Computed values

According to PBE+D3, In5GaAs2P4 (P1) (remark: doubtful: it includes the strain energy of another functional's geometry) has a mixing energy relative to Ga₃AsP₂ and In₃AsP₂ in the Cmc21 structure of 4.933 meV per atom.